DFT results

| formula | symmetry | theory | atomic volume [Å³ per atom] |
|---|---|---|---|
| Cd2MgSeTe2 | P3m1 | PET-OMat-S (machine-learned potential) | 33 |